Simulation summary

WMo3Te6Se2 (No. 187) by r2SCAN+rVV10 → hole eff. mass (ab plane) 0.80 mₑ, hole mass parallel to the c-axis 49 mₑ
Na2DyMoO4(PO4) (Ibca) by DFT (r2SCAN) → m_h* (∥ b) 10 mₑ, hole effective mass along the a axis 13 mₑ, hole mass parallel to the c-axis 17 mₑ
BaGe(SO4)2 (R-3m) by DFT (r2SCAN) → hole eff. mass (ab plane) 1.2 mₑ
tritin tetroxide (No. 135) by DFT (r2SCAN) → hole eff. mass (ab plane) 1.5 mₑ, hole mass parallel to the c-axis 1.4 mₑ